Calculated properties

## Ni2ReSn (Fm-3m)
r2SCAN meta-GGA results
net magnetic moment μ: 0.49 μ_B/atom